Calculated properties

With PBEsol, we obtain for TaNb2W3C5 (space group Cm) an average volume per atom of 11.4 Å³ per atom.

As measured, SbI3 (R-3) has a band gap of 2.3 eV. Calculations on rhombohedral antimony triiodide with HSE06@PBE yield a computed VBM–CBM gap of 2.58 eV.

With PBEsol, we obtain for a nanosheet of cadmium(II) iodide (both in-plane lattice constants changed by +3%) an electron affinity χ of 3.94 eV.

Measurements on ZnSe (F-43m) find a density of 5.28 g/cm³ (sphalerite) and a = 5.667 Å (zinc blende, 300 K). With PBE, we obtain for zinc(II) selenide a density of 5.091 g/cm³, an average nearest-neighbour interatomic distance of 2.482 Å, an a-axis lattice constant of 5.732 Å and an average Se-site bond length (4 nearest neighbors) of 2.482 Å.